Q: What does rVV10 give for monoclinic TiMo₃S₂Te₆ [Pm, no. 6]?
A: The a is 6.144 angstrom, the unit-cell edge length b is 3.523 angstrom and the c is 13.96 angstrom.

Task: estimate the r2SCAN meta-GGA result for a Mn-on-Cu substitution (site 1 of 2) in kesterite CZGS (1/8 substitution).
Answer: a 5.345 angstrom, c 10.59 angstrom, average distance from the dopant site to its 4 nearest neighbors 2.375 angstrom and per-atom volume change ΔV/V0 2.096 %

Task: estimate the r2SCAN meta-GGA result for a Cl-on-As substitution in cubic boron arsenide (1/27 substitution).
Answer: a 4.802 angstrom, average distance from the dopant site to its 4 nearest neighbors 2.348 angstrom and per-atom volume change ΔV/V0 0.970 %

Task: estimate the r2SCAN meta-GGA result for Zn5SSe2Te2 [Cm].
Answer: a 13.56 angstrom, unit-cell edge length b 4.103 angstrom and c 10.03 angstrom

Q: What does DFT (PBEsol) give for tetragonal RhPtCoAl₃ [P4mm, no. 99]?
A: The a is 2.974 angstrom, the c is 8.784 angstrom, the theoretical density is 9.357 g cm⁻³, the average nearest-neighbor distance is 2.531 angstrom and the avg. distance from Rh to its 14 NNs is 2.742 angstrom.

Q: What does DFT (PBEsol) give for orthorhombic AuBiOS [Cmme, no. 67]?
A: The a is 5.620 angstrom, the unit-cell edge length b is 5.628 angstrom and the c is 9.081 angstrom.

Q: What does r2SCAN meta-GGA give for tetragonal calcium sulphate [I4₁/a, no. 88]?
A: The a is 4.855 angstrom and the c is 11.60 angstrom.

Q: What does r2SCAN meta-GGA give for a Si-on-Mn substitution in G-phase MnAl₁₂ (1/4 substitution)?
A: The a is 7.447 angstrom, the average distance from the dopant site to its 12 nearest neighbors is 2.749 angstrom and the per-atom volume change ΔV/V0 is 1.316 %.

Task: estimate the r2SCAN meta-GGA result for a Ge-on-N substitution in tetragonal CuPN₂ [I4̄2d, no. 122] (x_Ge = 5%).
Answer: a 4.545 angstrom, c 7.767 angstrom, average distance from the dopant site to its 2 nearest neighbors 2.174 angstrom and per-atom volume change ΔV/V0 4.778 %

As measured, Bi2Te2S (R-3m) has a = 4.238, c = 29.589 Å (tetradymite).
Q: What does r2SCAN+D3(BJ) give for tetradymite Bi₂Te₂S?
A: The a is 4.255 angstrom and the c is 30.47 angstrom.

Q: What does r2SCAN meta-GGA give for a Mn-on-W substitution in cubic WGa₄ [Im3̄m, no. 229] (1/5 substitution)?
A: The a is 5.780 angstrom, the average distance from the dopant site to its 8 nearest neighbors is 2.437 angstrom and the per-atom volume change ΔV/V0 is -3.315 %.

Task: estimate the DFT (PBEsol) result for monoclinic Mg₃HgSSe₃ [Pm, no. 6].
Answer: a 6.801 angstrom, unit-cell edge length b 4.208 angstrom, c 7.234 angstrom, theoretical density 4.351 g cm⁻³, average nearest-neighbor distance 2.521 angstrom and β (conventional cell) 90.00 °